Q: What does r²SCAN give for Si(BO₃)F (R3)?
A: The magnetic moment per atom is 0.00 μ_B/atom.

Task: estimate the r²SCAN result for TaV₅C₄ (C2/m).
Answer: bulk elastic modulus 244 GPa

Task: estimate the HSE06 result for NaYCu₂O₄ (I4/mmm) (remark: or more, without spin-orbit coupling).
Answer: maximum effective mass of holes over all directions with the HSE06 hybrid functional 50 m_e

Q: What does Boltzmann equation in PET-MAD, on a structure that the potential relaxed and DFT didn't, with Nb's mass set to 24.3 give for Mg₂NbO₂F₃ (Pmn2₁) (temperature: 300, mass of: Nb, mass: 24.3)?
A: The mean phonon thermal conductivity at 300 K from ML-potential Boltzmann transport with mass substitution on one element is 11.72 W/m·K, the maximum directional κ_lat at T = 300 K from the phonon BTE with an ML potential and an artificial mass for one element is 18.82 W/m·K, the lowest directional κL at 300 K from the phonon Boltzmann transport equation using a machine-learning interatomic potential, with one element's mass modified is 5.01 W/m·K, the lattice thermal conductivity anisotropy ratio κ_max/κ_min at 300 K (BTE, machine-learned potential, one element's mass changed) is 3.76, the directionally averaged lattice thermal conductivity of the isotopically pure crystal at 300 K from the Boltzmann transport equation using a machine-learned interatomic potential, with a modified mass for one element is 11.86 W/m·K and the mean relative phonon linewidth at 300 K (BTE, machine-learning potential, one element's mass changed) is 1.02 %.

Q: What does r2SCAN+rVV10 give for ZnIn₂Ga₂As₄Te (Cm)?
A: The density is 5.56 g/cm^3, the E_hull (compound itself excluded from the hull) is 32 meV/atom and the E_coh is 3.17 eV atom⁻¹.

Task: estimate the strained cells' levels (r2SCAN, without spin-orbit coupling) result for CuAuAs₂Te₂ (Cc) (temperature: 600, bands: hse06, carriers: electrons, doping: 19).
Answer: conduction-band deformation potential 1.9 eV

Task: estimate the r²SCAN result for KBa₄Bi₃O (I4/mcm).
Answer: magnetic moment per atom 0.00 μ_B/atom

Task: estimate the r2SCAN+D4 result for Al4O3(AsO4)2 (P-1).
Answer: V/N 13.2 Å^3/atom

Q: What does r²SCAN give for K2Na6PdGa (P4/nmm) (no spin)?
A: The enthalpy of formation is -0.10 eV atom⁻¹.

Task: estimate the r²SCAN result for Tl₂CuCdScTe₄ (P3m1) (temperature: 300).
Answer: max. principal κL (300 K, BTE, r2SCAN) 0.88 W/m·K, r2SCAN-BTE orientationally averaged lattice thermal conductivity at 300 K in the isotopically pure limit 0.67 W/m·K, four-phonon scattering fraction for heat-carrying modes at 300 K from the Boltzmann transport equation with r2SCAN 19.1 %, phonon mean-free-path at a normalised accumulated thermal conductivity of 0.5 at 300 K (Peierls–Boltzmann equation, r²SCAN) 4.3 nm, lattice thermal conductivity along the a axis at 300 K from the Boltzmann transport equation with r2SCAN 0.88 W/m·K and lattice thermal conductivity along the b axis at 300 K (BTE, r2SCAN) 0.88 W/m·K

Q: What does Boltzmann transport at a constant relaxation time (r2SCAN's bands fitted to HSE06's, with spin-orbit coupling) give for HfTeS (C2/m) (temperature: 300, bands: hse06, doping: 20)?
A: The constant-relaxation-time thermoelectric power for 10²⁰ electrons/cm³ at 300 K is -75 μV/K, the inertial (conductivity) effective mass at 300 K with 10²⁰ electrons/cm³ is 0.56 m_e, the Nv*K* for electrons (n = 10²⁰ cm⁻³, T = 300 K) is 3.9, the constant-relaxation-time thermoelectric power for 10²⁰ holes/cm³ at 300 K is 62 μV/K, the hole conductivity effective mass m*c (p = 10²⁰ cm⁻³, T = 300 K) is 0.25 m_e and the complexity factor (p-type, 10²⁰ carriers/cm³, 300 K) is 2.8.

Task: estimate the rev-vdW-DF2 result for AlS₂ (R3m).
Answer: calculated bandgap 0.00 eV